Calculated properties

formula  system  method  remark  result
monoclinic hafnium oxide  Si incorporated on the Hf sublattice (SiHf), net magnetization 0 μB (q = 0), 1 μB (q = -1), metastable geometry for q = 0  DD-r²SCAN  -  generalized coordinate change ΔQ, charge states 0/-1 6.62 amu^½ Å; largest atomic displacement between the 0 and -1 charge states 0.73 angstrom
cleavage of SiH3N(CH3)2* into N(CH3)2* and SiH3* on IrSi(011) terminated by Si (axis convention b < a < c)  -  r²SCAN+rVV10//rev-vdW-DF2  the same calculation in rev-vdW-DF2 missed its lab check; a pose with a barely broken bond is lower; it probably has a faster way to split; only an estimate, as no saddle converged  ETS − EIS, with the adsorbed reactant as initial state 0.20 eV
single F-for-O substitution in amorphous-phase InGaZnO4  original O-site coordination: Ga, Zn and In at 1.84, 1.96 and 2.19 Å, respectively  HSE06 (relaxed in HSE06)  a learned potential made the glass; not checked against measurements; one site in one model  reaction energy Er for occupying the vacant O site from ½F2 (charge state going from 0 to +1, electron chemical potential at the CBM, negative if downhill) -4.83 eV; reaction energy Er for occupying the vacant O site from ½F2 (charge state going from +2 to +1, electron chemical potential at the CBM, negative if downhill) -4.25 eV
a single Ti adatom on bare TiN(100)  unreacted with the surface  RPBE  the same calculation in r2SCAN+rVV10 missed its lab check  single-atom adsorption strength relative to the gas-phase atom (higher = more strongly bound) 2.46 eV
CH2NCH* → CH2NC* + H* on the N-terminated ε-TaN(10-11) surface  -  optB88-vdW//rev-vdW-DF2  the same calculation in rev-vdW-DF2 missed its lab check; the barrier may be too low, as DFT didn't follow the whole path  ETS − EIS, with the adsorbed reactant as initial state 1.21 eV
reaction 3 [Al(N(CH3)2)3]2(g) + Ru(tmm)(CO)3(g) → RuAl6(s) + 53/6 HN(CH3)2(g) + 55/6 CH3NCH2(g) + 4/3 CH3CCH(g) + 3 CO(g) + 1/2 H2(g)  tmm: trimethylenemethane  r²SCAN+rVV10//rev-vdW-DF2  this method missed its lab check, putting depositions too far uphill  ΔE_elec of reaction 25.04 eV; ΔG at 200 °C with each gas at 1 bar 8.52 eV; ΔG at 300 °C with each gas at 1 bar 5.38 eV; ΔG at 400 °C with each gas at 1 bar 2.26 eV
WCl5 adsorbed on Ir(111)-(2×2)-O with 0.25 ML O in fcc hollows  coverage 0.98 × 10¹⁴ cm⁻², molecular state  rev-vdW-DF2  a bond of the surface opens  shortest bond length between an W atom of the adsorbate and an O atom of the surface 1.78 angstrom
calcium-doped zinc blende ZnO, 8.33 at.% on the cation sublattice  fully relaxed Zn44Ca4O48 supercell, one special quasi-random structure  DFT-LDA  not checked against measurements  energy difference from the wurtzite phase, E − E_wurtzite 19.1 meV per formula unit
stack of SiO2 on Si(001) (model 2)  at interface 1  HISS  one small model of the interface; the same calculation in HSE06 missed its lab check  valence band discontinuity, Ev(Si) − Ev(amorphous SiO2) 4.24 eV; conduction band offset, EC(a-SiO2) − EC(Si) 2.89 eV
β-Si3N4(0001) bearing 6.0 NH2 groups and 6.0 NH groups per nm²  reaction N-Zr(C5H5)(NMe2)2* + NH3 → N-Zr(C5H5)(NH2)(NMe2)* + HNMe2 (co-reactant's ligand exchange; following N-H* + ZrCp(NMe2)3 → N-Zr(C5H5)(NMe2)2* + HNMe2; the grafted Zr is bonded to one NH of the surface), surface cell area 1.50 nm²  transition-state theory on r²SCAN+rVV10  this method missed its lab check on barriers  log10 k_ads→TS (k in s⁻¹) at 300 °C 7.9; log10 k_ads→TS (k in s⁻¹) at 400 °C 8.8
a-SiO2 with an OH site density of 4.1 sites/nm²  reaction O-H* + SiH2(NEt2)2 → O-SiH2(NEt2)* + HNEt2 (SiH2(NEt2)2 = bis(diethylamino)silane) at a full inhibitor layer of (dimethylamino)trimethylsilane (bound by SiMe3(NMe2) + H* → SiC3H9* + C2H7N; 2.8 per nm²), less one molecule per cell,, 1.45 nm² surface unit cell, gas-phase pressure of 10 Pa  transition-state theory on HSE06-D3(BJ)//r²SCAN+rVV10  not checked against measurements; one patch of a glass that a learned potential made; the slab has a lower form; with estimated vibrations  Arrhenius activation energy of the surface reaction starting from the adsorbed state at 250 °C 0.57 eV; log10(k/s⁻¹) from the adsorbed state at 250 °C 5.7; log10(k_rev/s⁻¹) at 250 °C 2.3; log10 γ (γ = reaction probability per collision) at 250 °C -7.1
gas-phase reaction Fe(acac)3 + H2O → Fe(OH)(acac)2 + Hacac  acac: acetylacetonato  PBE0-D3(BJ)  not checked against measurements; a ground state's spin is unsure  reaction enthalpy change, ΔH_rxn (298 K) 51.5 kJ/mol; entropy of reaction at 298 K and 1 bar 60 J/(mol K)